DFT results

## ordered GaAs₀.₇₅Sb₀.₂₅ (P4̄3m)
r2SCAN meta-GGA results
polycrystalline Poisson's ratio ν (Hill average): 0.233
hardness (Vickers, empirical estimate): 6.533 GPa
longitudinal sound velocity v_l (polycrystalline): 4.815 km s⁻¹
isotropic aggregate V_S: 2.841 km s⁻¹
θ_D from the mean sound velocity: 323.9 K

## Lu₄NO₃ (Pm3̄m)
HSE06 hybrid DFT results
polycrystalline Poisson's ratio ν (Hill average): 0.239
longitudinal sound velocity v_l (polycrystalline): 5.011 km s⁻¹
isotropic aggregate V_S: 2.936 km s⁻¹
θ_D from the mean sound velocity: 412.7 K

## AgCu₄Ta (F4̄3m)
r2SCAN meta-GGA results
polycrystalline Poisson's ratio ν (Hill average): 0.296
longitudinal sound velocity v_l (polycrystalline): 5.080 km s⁻¹
isotropic aggregate V_S: 2.736 km s⁻¹
θ_D from the mean sound velocity: 385.0 K

## PbS₃Sn (Pm3̄m), under 12 GPa pressure
DFT (PBEsol) results
polycrystalline Poisson's ratio ν (Hill average): 0.325
longitudinal sound velocity v_l (polycrystalline): 5.170 km s⁻¹
isotropic aggregate V_S: 2.635 km s⁻¹
θ_D from the mean sound velocity: 317.4 K

## Ba₂HfMoO₆ (Fm3̄m)
DFT (PBEsol) results
polycrystalline Poisson's ratio ν (Hill average): 0.271
longitudinal sound velocity v_l (polycrystalline): 6.338 km s⁻¹
isotropic aggregate V_S: 3.554 km s⁻¹
θ_D from the mean sound velocity: 494.0 K

## IrNb₃ (Pm3̄n)
SOGGA results
polycrystalline Poisson's ratio ν (Hill average): 0.300
longitudinal sound velocity v_l (polycrystalline): 5.800 km s⁻¹
isotropic aggregate V_S: 3.101 km s⁻¹
θ_D from the mean sound velocity: 404.9 K
observed: Debye temperature = 409 K (A15)

## TiAl7 (Fm-3m)
DFT (PBEsol) results
polycrystalline Poisson's ratio ν (Hill average): 0.329
longitudinal sound velocity v_l (polycrystalline): 6.852 km s⁻¹
isotropic aggregate V_S: 3.462 km s⁻¹
θ_D from the mean sound velocity: 459.2 K

## NiTa₃ (Pm3̄n), fixed Ta₃Ru cell
DFT (PBEsol) results
polycrystalline Poisson's ratio ν (Hill average): 0.288
longitudinal sound velocity v_l (polycrystalline): 4.515 km s⁻¹
isotropic aggregate V_S: 2.466 km s⁻¹
θ_D from the mean sound velocity: 320.5 K

## Ag3AlGa2S6 (P31c)
DFT (PBEsol) results
polycrystalline Poisson's ratio ν (Hill average): 0.347
longitudinal sound velocity v_l (polycrystalline): 4.878 km s⁻¹
isotropic aggregate V_S: 2.359 km s⁻¹
θ_D from the mean sound velocity: 300.2 K

## Cs3SO4H (P-43m), on the lattice of Cs3SO4F
HSE06 hybrid DFT results
polycrystalline Poisson's ratio ν (Hill average): 0.265
longitudinal sound velocity v_l (polycrystalline): 3.040 km s⁻¹
isotropic aggregate V_S: 1.718 km s⁻¹
θ_D from the mean sound velocity: 198.4 K

## La6C2SnSb (Fm-3m)
WC results
polycrystalline Poisson's ratio ν (Hill average): 0.242
longitudinal sound velocity v_l (polycrystalline): 4.369 km s⁻¹
isotropic aggregate V_S: 2.550 km s⁻¹
θ_D from the mean sound velocity: 279.0 K

## Os₂Sc (Fd3̄m)
r2SCAN meta-GGA results
polycrystalline Poisson's ratio ν (Hill average): 0.427

## BaTlO3 (Pm-3m)
DFT-LDA results
polycrystalline Poisson's ratio ν (Hill average): 0.300
longitudinal sound velocity v_l (polycrystalline): 4.823 km s⁻¹
isotropic aggregate V_S: 2.580 km s⁻¹
θ_D from the mean sound velocity: 347.0 K

## Cr₄MgMo (F4̄3m)
HSE06 hybrid DFT results
polycrystalline Poisson's ratio ν (Hill average): 0.320
longitudinal sound velocity v_l (polycrystalline): 7.050 km s⁻¹
isotropic aggregate V_S: 3.628 km s⁻¹
θ_D from the mean sound velocity: 516.8 K

## Al₄Co₃Rh (Im3̄m)
DFT (PBEsol) results
polycrystalline Poisson's ratio ν (Hill average): 0.253
longitudinal sound velocity v_l (polycrystalline): 7.191 km s⁻¹
isotropic aggregate V_S: 4.133 km s⁻¹
θ_D from the mean sound velocity: 600.4 K

## Rb2PdH6 (Fm-3m)
r2SCAN meta-GGA results
polycrystalline Poisson's ratio ν (Hill average): 0.289
longitudinal sound velocity v_l (polycrystalline): 2.884 km s⁻¹
isotropic aggregate V_S: 1.570 km s⁻¹
θ_D from the mean sound velocity: 201.9 K

## Cu₄IrW (F4̄3m)
DFT-LDA results
polycrystalline Poisson's ratio ν (Hill average): 0.314
longitudinal sound velocity v_l (polycrystalline): 5.506 km s⁻¹
isotropic aggregate V_S: 2.866 km s⁻¹
θ_D from the mean sound velocity: 419.0 K

## La₃RuSn (Pm3̄m)
optPBE-vdW results
polycrystalline Poisson's ratio ν (Hill average): 0.291
longitudinal sound velocity v_l (polycrystalline): 3.648 km s⁻¹
isotropic aggregate V_S: 1.982 km s⁻¹
θ_D from the mean sound velocity: 205.7 K

## Ga₂SeTi₆ (Fm3̄m)
r2SCAN meta-GGA results
polycrystalline Poisson's ratio ν (Hill average): 0.330
longitudinal sound velocity v_l (polycrystalline): 5.632 km s⁻¹
isotropic aggregate V_S: 2.837 km s⁻¹
θ_D from the mean sound velocity: 363.2 K

## Ag₃CdIn₄La₄Mg₄ (P4̄3m)
HSE06 hybrid DFT results
polycrystalline Poisson's ratio ν (Hill average): 0.363
longitudinal sound velocity v_l (polycrystalline): 3.451 km s⁻¹
isotropic aggregate V_S: 1.601 km s⁻¹
θ_D from the mean sound velocity: 182.7 K

## Cr₂FeGaN (P4/mmm)
DFT (PBEsol) results
polycrystalline Poisson's ratio ν (Hill average): 0.277
longitudinal sound velocity v_l (polycrystalline): 7.407 km s⁻¹
isotropic aggregate V_S: 4.116 km s⁻¹
θ_D from the mean sound velocity: 621.3 K

## L21 Ru₂SnZr
DFT (PBEsol) results
polycrystalline Poisson's ratio ν (Hill average): 0.280
longitudinal sound velocity v_l (polycrystalline): 5.858 km s⁻¹
isotropic aggregate V_S: 3.238 km s⁻¹
θ_D from the mean sound velocity: 423.5 K

## Rh7Li (Fm-3m)
HSE06 hybrid DFT results
polycrystalline Poisson's ratio ν (Hill average): 0.257
longitudinal sound velocity v_l (polycrystalline): 6.245 km s⁻¹
isotropic aggregate V_S: 3.570 km s⁻¹
θ_D from the mean sound velocity: 499.4 K

## BiLi₃O₄ (I4̄3m)
DFT (PBEsol) results
polycrystalline Poisson's ratio ν (Hill average): 0.270
longitudinal sound velocity v_l (polycrystalline): 4.979 km s⁻¹
isotropic aggregate V_S: 2.797 km s⁻¹
θ_D from the mean sound velocity: 426.8 K